DFT results

[HSEsol] Cl4Li3Na (#166): ΔH_f = -2.0 eV atom⁻¹